Computed values

Formula & System & Theory & Remark & Result \\
\hline
aminated monoclinic HfO$_2$(001) surface with 3.8 NH$_2$ and 3.8 OH groups per nm² (all in bridging sites) & MoO2Cl2 adsorbed, 1.06 nm² cell, gas at 10 Pa & transition-state theory on HSE06-D3(BJ)//r2SCAN+rVV10 & not checked against measurements; the slab has a lower form & log10 of the equilibrium fractional coverage by the intact molecule, ignoring reactions (250 °C) 0.0 \\
bare TiN(100) slab & MoO2Cl2 adsorbed on a full inhibitor layer of isopropanol (bound by iPrOH → C3H7O* + ½ H2; 5.0 per nm²), less one molecule per cell,, 1.78 nm² cell, gas at 10 Pa & transition-state theory on r2SCAN+rVV10 & not checked against measurements; it binds more strongly between the inhibitors; with estimated vibrations & log10 of the equilibrium fractional coverage by the intact molecule, ignoring reactions (400 °C) -0.5 \\
(0001) surface of ruthenium with all fcc hollow sites occupied by hydrogen atoms & tetrakis(ethylmethylamido)hafnium adsorbed, 1.01 nm² cell, gas at 10 Pa & transition-state theory on r2SCAN+rVV10 & not checked against measurements; another reaction may be faster; crowded by its periodic images & log10 of the equilibrium fractional coverage by the intact molecule, ignoring reactions (250 °C) -4.1 \\
bare W(110) & MoCl5 adsorbed on a full inhibitor layer of 1,2-ethanedithiol (bound by ethanedithiol → C2H5S2* + ½ H2; 3.4 per nm²), less one molecule per cell,, 1.48 nm² cell, gas at 10 Pa & transition-state theory on optB88-vdW//r2SCAN+rVV10 & not checked against measurements; the inhibitors move aside, over an unknown barrier; with estimated vibrations & log10 of the equilibrium fractional coverage by the intact molecule, ignoring reactions (400 °C) 0.0 \\
a-SiO$_2$ with a surface OH coverage of 4.1 per nm² & dicarbonyl(cyclopentadienyl)cobalt adsorbed on a full inhibitor layer of acetic acid (bound by AcOH + OH* → C2H3O2* + H2O; 3.4 per nm²), 1.45 nm² cell, gas at 10 Pa & transition-state theory on optB88-vdW//r2SCAN+rVV10 & not checked against measurements; one patch of a glass that a learned potential made; the slab has a lower form; with estimated vibrations & log10 of the equilibrium fractional coverage by the intact molecule, ignoring reactions (250 °C) -6.1 \\